DFT results

TiNi6Ga [P4/mmm] / HSE06 / cell volume per atom 11.2 Å³ per atom
UCu2P2O10 [C2/m] / PBEsol+U (remark: doubtful) / conduction-band effective mass 2.55 m_0